Within HSE, an O vacancy holding two H (charge +1; as two H on metals; the missing O was bonded to 4 Zn; nearest metals Zn at 1.7 Å, Zn at 2.0 Å, Zn at 2.5 Å, Zn at 3.2 Å and Zn at 3.5 Å) in amorphous ternary oxide containing indium and zinc in a mole ratio of 1 to 3 (remark: not checked against measurements; a learned potential made the glass; the structure isn't a minimum in HSE06) is found to have an energy above the average of the two neighbouring charge states (positive values indicate a form that is never stable) of 2.54 eV. Within ωB97M-V//ωB97X-D3(BJ), dissociative electron attachment to gas-phase RuI₂(CO)₃ producing RuI₂(CO)₂⁻ and CO (remark: not checked against measurements) is found to have a thermochemical reaction threshold ΔE(0 K) of -2.00 eV.